DFT results

r2SCAN+D3(BJ) run on monoclinic Hf3Se4Te2 (space group C2/m) finished: calculated minimum direct band gap = 0.528 eV
HSE12 run on trigonal Hf3S5Te (space group P31m), two-dimensional structure, 1 layer finished: calculated minimum direct band gap = 2.466 eV
GW (G0W0@PBEsol) run on orthorhombic ZnSiO3 (space group Pnc2), (010)-oriented surface, 10.8 Å film finished: calculated minimum direct band gap = 5.346 eV
LDA run on orthorhombic TlO4Cl (space group Pnma), (001)-oriented surface, 11.2 Å film finished: calculated minimum direct band gap = 4.404 eV